Calculated properties

[r2SCAN] lanthanum lutetium oxide in P3m1, No. 156, biaxial ε_∥ = -0.8%, (11-20) plane: harmonic mean of the directional hole effective masses = 1.230 m0
[r2SCAN] ordered LaAs2O4Br0.5Cl0.5 in I4/mmm, No. 139: harmonic mean of the directional hole effective masses = 0.988 m0
[rMS-RPBEl] lithium tetraselenophosphate in Pmn2_1, No. 31, biaxial ε_∥ = -1.6%, (010) plane (remark: doubtful): harmonic mean of the directional hole effective masses = 1.361 m0
[rVV10] C16H8Br2P2O2 in P2_1/c, No. 14 (remark: doubtful: the cells may differ in a second way, such as a distortion that only some of them made, so their differences needn't come from the stated change): harmonic mean of the directional hole effective masses = 0.896 m0, Voigt–Reuss–Hill shear modulus = 7.53 GPa, polycrystalline Young's modulus (Hill) = 19.50 GPa
[optB88-vdW] C7H6FN3O4S2 in P1, +2.4% biaxial strain in the (001) plane (remark: doubtful): harmonic mean of the directional hole effective masses = 7.905 m0
[r2SCAN] ordered PbS0.2Se0.6Te0.2 in I4mm, No. 107: harmonic mean of the directional hole effective masses = 0.264 m0
[rev-vdW-DF2] ordered In0.875Ga0.125Se0.5S0.5 in P3m1, No. 156, biaxial ε_∥ = +1.5%, (0001) plane (remark: doubtful: the gap is so narrow that the bands may be inverted): harmonic mean of the directional hole effective masses = 0.207 m0
[r2SCAN+D3(BJ)] C16H10HgN4O2 in P-1, No. 2: harmonic mean of the directional hole effective masses = 1.728 m0
[r2SCAN] strontium pyroniobate in Cmc2_1, No. 36, -1.6% strain applied along the [001] axis: harmonic mean of the directional hole effective masses = 2.574 m0, E_strain = 1.874 meV atom⁻¹, uniaxial normal stress (compression negative) = -2.538 GPa
[SOGGA] Li2Tl2SiS6 in Cc, No. 9: harmonic mean of the directional hole effective masses = 1.068 m0
[mBEEF] Al4SnSiTe2 in I-4: harmonic mean of the directional hole effective masses = 0.261 m0
[r2SCAN] silver tetracyanoborate in P-43m, No. 215, pressure: 3 GPa (remark: doubtful): harmonic mean of the directional hole effective masses = 3.699 m0
[PBEsol] CdGa4S7 in C2/c, No. 15 (remark: doubtful): harmonic mean of the directional hole effective masses = 0.729 m0
[rVV10] C5H5FBrN in P2_1/m, No. 11 (remark: doubtful): harmonic mean of the directional hole effective masses = 2.318 m0
[TASK] MgZn4S4Te in I-4m2: harmonic mean of the directional hole effective masses = 0.500 m0
[LDA] C10H4Br4N2 in Cc, No. 9: harmonic mean of the directional hole effective masses = 5.325 m0
[PBEsol] Pb3P2Se6 in P-3, No. 147, +1% strain applied along the [1-100] axis: harmonic mean of the directional hole effective masses = 0.280 m0, E_strain = 0.152 meV atom⁻¹, uniaxial normal stress (compression negative) = 0.190 GPa
[r2SCAN] PtC2O4 in P2_1/c, No. 14: harmonic mean of the directional hole effective masses = 1.577 m0, median photon energy hν for optical transitions = 6.890 eV
[PBEsol] silver(III) oxide in Fdd2, No. 43: harmonic mean of the directional hole effective masses = 2.783 m0
[LDA] SnBr2I2 in C2/c, No. 15, pressure: 0.5 GPa: harmonic mean of the directional hole effective masses = 1.769 m0
[HSE06] AgCdAlTe3 in Cm, +0.8% biaxial strain in the (001) plane (remark: doubtful): harmonic mean of the directional hole effective masses = 0.295 m0
[rev-vdW-DF2] C10HgMn2O10 in P-1, No. 2, pressure: 4.5 GPa: harmonic mean of the directional hole effective masses = 2.746 m0
[HSE06] ordered MgSe0.5S0.5 in P-4m2, No. 115 (remark: doubtful): harmonic mean of the directional hole effective masses = 0.635 m0
[TM] ordered Mg0.25Cd0.5Hg0.25Te in P3m1, No. 156: harmonic mean of the directional hole effective masses = 0.193 m0
[PBEsol] MgAg2SiS2Se2 in C2, No. 5 (remark: doubtful): harmonic mean of the directional hole effective masses = 0.900 m0
[LAK] Hf3ZrO8 in I-42m, +2% biaxial strain in the (001) plane, other dimensions held (remark: doubtful): harmonic mean of the directional hole effective masses = 1.465 m0
[r2SCAN+rVV10] carbon ditelluride in Pa-3, No. 205: harmonic mean of the directional hole effective masses = 0.663 m0, Voigt–Reuss–Hill shear modulus = 3.34 GPa, polycrystalline Young's modulus (Hill) = 8.86 GPa, c11 = 12.26 GPa, c12 = 6.57 GPa
[r2SCAN] Sc3SbIn2F14 in Imm2, No. 44, pressure: 10 GPa (remark: doubtful): harmonic mean of the directional hole effective masses = 3.576 m0
[r2SCAN+D3(BJ)] CN2OSe2 in P2_12_12_1, No. 19: harmonic mean of the directional hole effective masses = 3.043 m0
[TASK] LiTiRhGe in F-43m: harmonic mean of the directional hole effective masses = 0.783 m0
[PBEsol] Zn2SiO4 in I-42d, -3% uniaxial strain along [001] (remark: doubtful): harmonic mean of the directional hole effective masses = 2.696 m0
[r2SCAN+D3(BJ)-ATM] C6H2B2Br2Se4 in P-1, on the lattice of C6H2B2Cl2Se4 (remark: doubtful): harmonic mean of the directional hole effective masses = 3.494 m0